First-principles data

compound, system, method, net magnetization [μ_B/atom]
Co3Fe4, "(001) film, about 10 Å thick ({100} on the underlying cubic axes), with Ru for the outermost Fe", DFT (LDA), 1.72